## TiHfSe₂Te₂ (space group Cm, monoclinic)
MS-PBEl results
remark: doubtful: it includes the strain energy of another functional's geometry
E_form: -1.0 eV per atom

## Sc₂MgTe₄ (space group R-3m, rhombohedral)
r2SCAN+D3(BJ) results
volume: 29 Å3/atom

## Au5Zn (space group P-62m), -1.5% uniaxial strain along [0001]
DFT (r2SCAN) results
calculated VBM–CBM gap: 0.0 eV

## LiAu₆Mn (space group C2/m, monoclinic)
DFT (r2SCAN) results
remark: doubtful: it includes the strain energy of another functional's geometry
E_form: -0.3 eV per atom